formula; symmetry; system; theory; remark; result
Ni2Sb2S3Se3; R3; -; optB88-vdW; -; volume per atom 23.4 Å3/atom
MoSnSe4; -; sheet, on the lattice of VSnSe4; HSE; doubtful: this k-mesh is coarse for a metal; work function φ 5.31 eV